compound; symmetry; functional; remark; result
WIr8; No. 139; PET-MAD-S 1.6 (machine-learned potential); -; "elastic constant C44 216.1 GPa; Poisson's ratio from the Hill-averaged bulk and shear moduli 0.222; aggregate compressional wave velocity VP 4.901 km/s; transverse wave speed cT in a polycrystalline solid 2.928 km/s; Debye characteristic temperature from elastic data 396.1 K"
Ir3InAl2; No. 123; PET-MAD-S 1.6 (machine-learned potential); -; "elastic constant C44 109.0 GPa; Poisson's ratio from the Hill-averaged bulk and shear moduli 0.290; aggregate compressional wave velocity VP 4.767 km/s; transverse wave speed cT in a polycrystalline solid 2.592 km/s; Debye characteristic temperature from elastic data 352.3 K"
TiFePt2; No. 139; PET-OMat-S (machine-learned potential); -; "elastic constant C44 113.2 GPa; Poisson's ratio from the Hill-averaged bulk and shear moduli 0.248; aggregate compressional wave velocity VP 4.532 km/s; transverse wave speed cT in a polycrystalline solid 2.624 km/s; Debye characteristic temperature from elastic data 355.7 K"
Zr2Nb3Fe; No. 166; MACE-MPA-0 (machine-learned potential); doubtful: it relaxed to a cell whose proportions differ from the given one's by over 8%; "elastic constant C44 48.41 GPa; Poisson's ratio from the Hill-averaged bulk and shear moduli 0.350; aggregate compressional wave velocity VP 5.102 km/s; transverse wave speed cT in a polycrystalline solid 2.451 km/s; Debye characteristic temperature from elastic data 308.6 K"
Hg2Zn3Se3Te2; No. 160; Stillinger-Weber (force field); -; "elastic constant C44 18.19 GPa; Poisson's ratio from the Hill-averaged bulk and shear moduli 0.340; aggregate compressional wave velocity VP 3.589 km/s; transverse wave speed cT in a polycrystalline solid 1.769 km/s; Debye characteristic temperature from elastic data 197.5 K"
SrZn2F6; No. 162; BEEF-vdW; -; "elastic constant C44 33.41 GPa; Poisson's ratio from the Hill-averaged bulk and shear moduli 0.328; aggregate compressional wave velocity VP 4.935 km/s; transverse wave speed cT in a polycrystalline solid 2.499 km/s; Debye characteristic temperature from elastic data 337.2 K"
YbHCl; No. 129; hybrid DFT (HSE06); -; "elastic constant C44 34.13 GPa; Poisson's ratio from the Hill-averaged bulk and shear moduli 0.240; aggregate compressional wave velocity VP 3.366 km/s; transverse wave speed cT in a polycrystalline solid 1.969 km/s; Debye characteristic temperature from elastic data 252.5 K"
La3PdSn3Ge2; No. 189; PET-MAD-S 1.6 (machine-learned potential); -; "elastic constant C44 28.89 GPa; Poisson's ratio from the Hill-averaged bulk and shear moduli 0.385"
Hf3Ti4N7; No. 160; MACE-MPA-0 (machine-learned potential); -; "elastic constant C44 162.5 GPa; Poisson's ratio from the Hill-averaged bulk and shear moduli 0.264"
Ba3La4O9; No. 146; SevenNet-l3i5 (machine-learned potential); -; "elastic constant C44 23.29 GPa; highest Γ-point phonon frequency of the simulation cell 576.4 cm^-1; Poisson's ratio from the Hill-averaged bulk and shear moduli 0.334; aggregate compressional wave velocity VP 4.726 km/s; transverse wave speed cT in a polycrystalline solid 2.358 km/s; Debye characteristic temperature from elastic data 289.5 K"
AuAlS2; No. 12; MACE-MPA-0 (machine-learned potential); -; "elastic constant C44 18.11 GPa; Poisson's ratio from the Hill-averaged bulk and shear moduli 0.332; aggregate compressional wave velocity VP 4.527 km/s; transverse wave speed cT in a polycrystalline solid 2.271 km/s; Debye characteristic temperature from elastic data 279.9 K"
LaRu2Si2N; No. 139; PET-OMat-S (machine-learned potential); -; "elastic constant C44 53.02 GPa; Poisson's ratio from the Hill-averaged bulk and shear moduli 0.350"
Ni2AuZn; No. 119; SevenNet-l3i5 (machine-learned potential); -; "elastic constant C44 49.73 GPa; Poisson's ratio from the Hill-averaged bulk and shear moduli 0.387"
Ba2PtNi; No. 160; MACE-MPA-0 (machine-learned potential); -; "elastic constant C44 3.37 GPa; Poisson's ratio from the Hill-averaged bulk and shear moduli 0.300"
GaAl2B2As5; No. 160; PET-OMat-S+D3(BJ) (machine-learned potential); -; "elastic constant C44 41.43 GPa; Poisson's ratio from the Hill-averaged bulk and shear moduli 0.266; HV (empirical estimate) 7.293 GPa; aggregate compressional wave velocity VP 5.785 km/s; transverse wave speed cT in a polycrystalline solid 3.265 km/s; Debye characteristic temperature from elastic data 404.8 K"
BeCd4Se4S; I-4; PET-OMAD-S+D3(BJ) (machine-learned potential); -; "elastic constant C44 27.77 GPa; highest Γ-point phonon frequency of the simulation cell 480.5 cm^-1; mixing energy relative to BeCd4Se5 and BeCd4S5 in the I-4 structure 4.787 meV per atom; Poisson's ratio from the Hill-averaged bulk and shear moduli 0.357; aggregate compressional wave velocity VP 3.954 km/s; transverse wave speed cT in a polycrystalline solid 1.864 km/s"
Mg4NbRh5; No. 123; PET-OMAD-S (machine-learned potential); -; "elastic constant C44 74.95 GPa; Poisson's ratio from the Hill-averaged bulk and shear moduli 0.334; aggregate compressional wave velocity VP 4.910 km/s; transverse wave speed cT in a polycrystalline solid 2.454 km/s; Debye characteristic temperature from elastic data 332.8 K"
V4Mo; R-3m; PET-MAD-S 1.6 (machine-learned potential); -; "elastic constant C44 55.05 GPa; Poisson's ratio from the Hill-averaged bulk and shear moduli 0.370; aggregate compressional wave velocity VP 5.461 km/s; transverse wave speed cT in a polycrystalline solid 2.478 km/s; Debye characteristic temperature from elastic data 346.0 K"
Sc3CoIn2; No. 123; MACE-MPA-0 (machine-learned potential); -; "elastic constant C44 53.23 GPa; Poisson's ratio from the Hill-averaged bulk and shear moduli 0.286; aggregate compressional wave velocity VP 4.634 km/s; transverse wave speed cT in a polycrystalline solid 2.539 km/s; Debye characteristic temperature from elastic data 310.1 K"
MnPt2Al; No. 123; PET-OMat-S (machine-learned potential); not the ground state; "elastic constant C44 80.90 GPa; Poisson's ratio from the Hill-averaged bulk and shear moduli 0.324; aggregate compressional wave velocity VP 4.449 km/s; transverse wave speed cT in a polycrystalline solid 2.270 km/s; Debye characteristic temperature from elastic data 308.4 K"
scheelite-type YAsO4; No. 88; PET-MAD-S 1.6 (machine-learned potential); -; "elastic constant C44 72.91 GPa; highest Γ-point phonon frequency of the simulation cell 810.7 cm^-1; Poisson's ratio from the Hill-averaged bulk and shear moduli 0.284; aggregate compressional wave velocity VP 6.906 km/s; transverse wave speed cT in a polycrystalline solid 3.792 km/s; Debye characteristic temperature from elastic data 554.8 K"
Hf4TeSe3H4I4; No. 160; MACE-MPA-0+D3(BJ) (machine-learned potential); -; "elastic constant C44 8.83 GPa; highest Γ-point phonon frequency of the simulation cell 1123 cm^-1; mixing energy relative to HfTeHI and HfSeHI in the R3m structure 3.997 meV per atom; Poisson's ratio from the Hill-averaged bulk and shear moduli 0.250"
Cs4HgP2; No. 166; SevenNet-l3i5 (machine-learned potential); -; "elastic constant C44 4.40 GPa; Poisson's ratio from the Hill-averaged bulk and shear moduli 0.316; aggregate compressional wave velocity VP 1.925 km/s; transverse wave speed cT in a polycrystalline solid 0.998 km/s; Debye characteristic temperature from elastic data 91.49 K"
VPdAu; No. 107; MACE-MPA-0 (machine-learned potential); -; "elastic constant C44 72.75 GPa; Poisson's ratio from the Hill-averaged bulk and shear moduli 0.334; aggregate compressional wave velocity VP 4.051 km/s; transverse wave speed cT in a polycrystalline solid 2.023 km/s; Debye characteristic temperature from elastic data 270.6 K"
Zr6CoIn2; No. 189; PET-OMat-S (machine-learned potential); -; "elastic constant C44 49.02 GPa; Poisson's ratio from the Hill-averaged bulk and shear moduli 0.308; aggregate compressional wave velocity VP 4.511 km/s; transverse wave speed cT in a polycrystalline solid 2.377 km/s; Debye characteristic temperature from elastic data 284.4 K"
Sr2PdZn; No. 160; SevenNet-0 (machine-learned potential); -; "elastic constant C44 1.38 GPa; Poisson's ratio from the Hill-averaged bulk and shear moduli 0.392"
Mg5Cu4Zn; P4/mmm; MACE-MPA-0 (machine-learned potential); -; "elastic constant C44 52.78 GPa; Poisson's ratio from the Hill-averaged bulk and shear moduli 0.286; aggregate compressional wave velocity VP 4.678 km/s; transverse wave speed cT in a polycrystalline solid 2.562 km/s; Debye characteristic temperature from elastic data 337.6 K"
Hf2Zr2Ni3As8; No. 115; MACE-MPA-0 (machine-learned potential); -; "elastic constant C44 81.76 GPa; Poisson's ratio from the Hill-averaged bulk and shear moduli 0.307"
Mg2CdHgTe4; I-4; DFT (PBEsol); -; "elastic constant C44 17.78 GPa; Poisson's ratio from the Hill-averaged bulk and shear moduli 0.353; aggregate compressional wave velocity VP 3.223 km/s; transverse wave speed cT in a polycrystalline solid 1.535 km/s; Debye characteristic temperature from elastic data 158.8 K"
La2NiCuGe2; P-6m2; SevenNet-l3i5 (machine-learned potential); -; "elastic constant C44 31.48 GPa; Poisson's ratio from the Hill-averaged bulk and shear moduli 0.351; aggregate compressional wave velocity VP 4.077 km/s; transverse wave speed cT in a polycrystalline solid 1.954 km/s; Debye characteristic temperature from elastic data 234.6 K"
Y2RuNi; P4/mmm; SevenNet-0 (machine-learned potential); -; "elastic constant C44 20.32 GPa; Poisson's ratio from the Hill-averaged bulk and shear moduli 0.392; aggregate compressional wave velocity VP 4.439 km/s; transverse wave speed cT in a polycrystalline solid 1.874 km/s; Debye characteristic temperature from elastic data 233.2 K"
Sr2NiF6; No. 164; DFT (r2SCAN); -; "elastic constant C44 43.99 GPa; largest local magnetic moment (spin contribution) 1.742 μB; Poisson's ratio from the Hill-averaged bulk and shear moduli 0.303; aggregate compressional wave velocity VP 5.383 km/s; transverse wave speed cT in a polycrystalline solid 2.863 km/s; Debye characteristic temperature from elastic data 409.4 K"